Simulation summary

r²SCAN on HSE06 geometries predicts that the La_Zr–V_O complex in baddeleyite (ZrO₂) (charge +2, spin 1/2, on the O site with 3 Zr at a mean 2.09 Å, about C1 symmetry, nucleus: Zr with 7 O at 2.07 to 2.22 Å, 4.37 Å from the atom with the most spin) (remark: the isotropic part is numerically unsure by about 3 MHz; the isotropic part lacks core polarization; in a test radical the isotropic part was over 25% off the all-electron value) has an isotropic component of the ⁹¹Zr hyperfine tensor of -3.86 MHz.
r²SCAN on HSE06 geometries gives the Au_Hf defect in ordered Hf₀.₅Zr₀.₅O₂ (space group Pc, no. 7) (polar orthorhombic phase, Hf and Zr in alternate (001) planes, charge 0, spin 1/2, about C1 symmetry, nucleus: Zr with 7 O at 2.02 to 2.26 Å, 2.13 Å from the atom with the most spin) (remark: hardly checked against measurements for such a metal; the isotropic part is numerically unsure by about 3 MHz; the isotropic part lacks core polarization; in a test radical the isotropic part was over 25% off the all-electron value) an isotropic component of the ⁹¹Zr hyperfine tensor of 6.46 MHz.